r2SCAN+rVV10 run on P63/mmc Tm(0001) on Fm-3m TiC(100) finished: work of separation W_sep = 3.11 J m-2, smallest cross-interface atomic separation = 2.37 angstrom, ΔΦ (Tm relative to TiC) = -1.16 eV
r2SCAN+rVV10 run on tin(110) (I4_1/amd)/trinickel silicide (111) (Pm-3m) finished: work of separation W_sep = 2.60 J m-2, smallest cross-interface atomic separation = 2.43 angstrom, ΔΦ (Sn relative to Ni3Si) = -0.682 eV
r2SCAN+rVV10 run on silver(111) (Fm-3m)/nickel monosilicide (111) (Pnma) finished: work of separation W_sep = 2.40 J m-2, smallest cross-interface atomic separation = 2.45 angstrom, ΔΦ (Ag relative to NiSi) = 0.0903 eV
r2SCAN+rVV10 run on gallium oxide (100) (C2/m)/SrGa4O7(100) (C2/c) finished: work of separation W_sep = 1.48 J m-2, smallest cross-interface atomic separation = 1.94 angstrom, interface dipole Δ = -1.35 eV
r2SCAN+rVV10 run on dimolybdenum carbide (010) (Pbcn)/barium peroxide (110) (I4/mmm) (remark: this method failed a lab check: work of separation) finished: work of separation W_sep = 3.52 J m-2
r2SCAN+rVV10 run on tin disulfide (0001) (P-3m1)/strontium metavanadate (100) (Pnma) finished: work of separation W_sep = 0.120 J m-2, smallest cross-interface atomic separation = 3.06 angstrom, interface dipole Δ = 0.0930 eV
r2SCAN+rVV10 run on vanadium(100) (Im-3m)/hafnium disilicide (001) (Cmcm), coincidence cell 4 finished: work of separation W_sep = 4.24 J m-2, smallest cross-interface atomic separation = 2.39 angstrom, ΔΦ (V relative to HfSi2) = -0.609 eV
r2SCAN+rVV10 run on tin(101) (I4_1/amd)/Zr2InN(0001) (P6_3/mmc) finished: work of separation W_sep = 3.45 J m-2, smallest cross-interface atomic separation = 3.02 angstrom, ΔΦ (Sn relative to Zr2InN) = -0.142 eV
r2SCAN+rVV10 run on yttrium monoselenide (100) (Fm-3m)/dinickel silicide (100) (Pnma) finished: work of separation W_sep = 2.35 J m-2, smallest cross-interface atomic separation = 2.29 angstrom, ΔΦ (YSe relative to Ni2Si) = -1.74 eV
r2SCAN+rVV10 run on aluminum antimonide (110) (F-43m)/silver thioarsenite (11-20) (R3c) finished: work of separation W_sep = 0.763 J m-2, smallest cross-interface atomic separation = 2.30 angstrom, interface dipole Δ = 0.342 eV
r2SCAN+rVV10 run on Ti2AlC(0001) (P6_3/mmc)/ZrMo2(111) (Fd-3m) finished: work of separation W_sep = 5.38 J m-2, smallest cross-interface atomic separation = 2.79 angstrom, ΔΦ (Ti2AlC relative to ZrMo2) = 0.0983 eV
r2SCAN+rVV10 run on silver(100) (Fm-3m)/neodymium monoselenide (100) (Fm-3m) finished: work of separation W_sep = 1.37 J m-2, smallest cross-interface atomic separation = 3.29 angstrom, ΔΦ (Ag relative to NdSe) = 1.73 eV
r2SCAN+rVV10 run on LuPd(100) (Pm-3m)/iron disulfide (100) (Pa-3) (remark: this method failed a lab check: work of separation) finished: work of separation W_sep = 2.78 J m-2
r2SCAN+rVV10 run on tungsten carbide (10-10) (P-6m2)/HfRu(100) (Pm-3m) finished: work of separation W_sep = 5.03 J m-2, smallest cross-interface atomic separation = 2.17 angstrom, ΔΦ (WC relative to HfRu) = 1.03 eV
r2SCAN+rVV10 run on CsAuCl3(001) (I4/mmm)/zinc thiogallate (100) (I-4) finished: work of separation W_sep = 0.118 J m-2, smallest cross-interface atomic separation = 3.49 angstrom, interface dipole Δ = -0.222 eV
r2SCAN+rVV10 run on copper aluminum diselenide (110) (I-42d)/ScPtSb(110) (F-43m) finished: work of separation W_sep = 1.05 J m-2, smallest cross-interface atomic separation = 2.43 angstrom, interface dipole Δ = 0.671 eV
r2SCAN+rVV10 run on Fm-3m NiSi2(111) on P63/mmc Hf2S(0001) finished: work of separation W_sep = 3.61 J m-2, smallest cross-interface atomic separation = 2.52 angstrom, ΔΦ (NiSi2 relative to Hf2S) = 0.194 eV
r2SCAN+rVV10 run on lithium oxide (111) (Fm-3m)/boron nitride (0001) (P6_3/mmc) finished: work of separation W_sep = 0.309 J m-2, smallest cross-interface atomic separation = 2.70 angstrom, interface dipole Δ = 0.172 eV
r2SCAN+rVV10 run on P21/c Ag2SiS3(001) on F-43m BP(110), fit 2 finished: work of separation W_sep = 0.842 J m-2, smallest cross-interface atomic separation = 2.02 angstrom, interface dipole Δ = -0.669 eV
r2SCAN+rVV10 run on PtAl(100) (P2_13)/dimolybdenum carbide (111) (Pbcn) finished: work of separation W_sep = 3.38 J m-2, smallest cross-interface atomic separation = 2.17 angstrom, ΔΦ (PtAl relative to Mo2C) = 0.448 eV
r2SCAN+rVV10 run on gold(111)–molybdenum trioxide (100) interface (remark: this method failed a lab check: a work of adhesion's change between two substrates) finished: work of separation W_sep = 0.400 J m-2, W_ad (capped at 2γ_metal) = 0.400 J m-2, contact angle (CA) = 132 degrees
r2SCAN+rVV10 run on magnesium germanium arsenide (100) (I-42d)/SrIn2P2(0001) (P6_3/mmc) finished: work of separation W_sep = 1.29 J m-2, smallest cross-interface atomic separation = 2.60 angstrom, interface dipole Δ = -0.173 eV
r2SCAN+rVV10 run on I41/amd BaCu2O2(100) on P42/mnm MnF2(101) finished: work of separation W_sep = 1.08 J m-2, smallest cross-interface atomic separation = 2.09 angstrom, interface dipole Δ = -1.38 eV
r2SCAN+rVV10 run on Fm-3m RbCl(100) on Fm-3m PbTe(100), fit 2 finished: work of separation W_sep = 0.235 J m-2, smallest cross-interface atomic separation = 3.11 angstrom, interface dipole Δ = -0.527 eV
r2SCAN+rVV10 run on gold(100) (Fm-3m)/bismuth oxyiodide (001) (P4/nmm) (remark: this method failed a lab check: work of separation) finished: work of separation W_sep = 0.483 J m-2
r2SCAN+rVV10 run on magnesium(0001)–Al-ended vanadium aluminum carbide (0001) interface finished: work of separation W_sep = 1.84 J m-2, W_ad (capped at 2γ_metal) = 1.33 J m-2, contact angle (CA) = 0 degrees, interlayer distance at the interface = 2.47 angstrom
r2SCAN+rVV10 run on copper(111) (Fm-3m)/yttrium dihydride (111) (Fm-3m) finished: work of separation W_sep = 2.11 J m-2, smallest cross-interface atomic separation = 1.82 angstrom, ΔΦ (Cu relative to YH2) = 2.14 eV
r2SCAN+rVV10 run on diplatinum silicide (101) (I4/mmm)/gold(111) (Fm-3m), coincidence cell 3 finished: work of separation W_sep = 2.23 J m-2, smallest cross-interface atomic separation = 2.64 angstrom, ΔΦ (Pt2Si relative to Au) = -0.349 eV
r2SCAN+rVV10 run on P63mc BeO(11-20) on F-43m ErAuSn(110) finished: work of separation W_sep = 0.678 J m-2, smallest cross-interface atomic separation = 2.39 angstrom, interface dipole Δ = -0.616 eV
r2SCAN+rVV10 run on aluminum(111) (Fm-3m)/pentamolybdenum trisilicide (110) (I4/mcm) finished: work of separation W_sep = 3.46 J m-2, smallest cross-interface atomic separation = 2.58 angstrom, ΔΦ (Al relative to Mo5Si3) = -0.516 eV
r2SCAN+rVV10 run on nickel monoaluminide (111) (Pm-3m)/yttrium orthosilicate (10-1) (C2/c) (remark: this method failed a lab check: work of separation) finished: work of separation W_sep = 1.39 J m-2
r2SCAN+rVV10 run on Pbam PbZrO3(100) on Im-3 IrP3(110) finished: work of separation W_sep = 0.843 J m-2, smallest cross-interface atomic separation = 1.98 angstrom, interface dipole Δ = -0.849 eV